First-principles data

AlGa3N2As2 in P3m1, at 2.5 GPa / DFT (PBE) / density of states within about 0.2 eV of the Fermi level 0.142 states/eV per atom
PdCeCd in P-62m / DFT (r2SCAN) / density of states within about 0.2 eV of the Fermi level 1.318 states/eV per atom / spin polarisation near the Fermi level 46.52 % / largest spin moment on one atom 0.849 μB